Calculated properties

## a C vacancy with 2 N in place of 2 Si beside it near the interface of SiO2 on the polar faces of 4H-SiC, 3.8 Å into the 4H-SiC from interface 1, the Si face, (0001), of 4H-SiC against SiO2
HSE06 results
remark: one site in one model; the defect moves or rebonds away from this site
net spin magnetic moment in charge state -2: 0.00 Bohr magnetons

## an As dangling bond (backed by two Ga and one In) with added OH near the interface of Al2O3 on In0.5Ga0.5As(110), 0.6 Å into the In0.5Ga0.5As from interface 1, the upper (110) face of In0.5Ga0.5As against Al2O3
HSE06 results
remark: one site in one model; the passivant doesn't stay bonded at the defect; the defect moves or rebonds away from this site; its depth differs with its charge
net spin magnetic moment in charge state -1: 1 Bohr magnetons
Hirshfeld spin on the main spin-bearing atom, As, q = -1: 0.66 Bohr magnetons

## an O vacancy with added H near the interface of monoclinic HfO2(001) on amorphous SiO2, 0.8 Å into the monoclinic HfO2 from interface 2
HSE06 results
remark: one site in one model; the passivant doesn't stay bonded at the defect; its depth differs with its charge
net spin magnetic moment in charge state +3: 0.00 Bohr magnetons
shortest bond distance from the H atom, to a neighbouring O, charge state +3: 0.967 angstrom
net atomic charge on the H atom from IAO population analysis, charge state +3: 0.41 e

## one carbon atom on suspended defect-free monolayer 1H-MoS2, at the landing position
RPBE-D3(0) on r2SCAN+rVV10 geometries results
total magnetic moment: 2 Bohr magnetons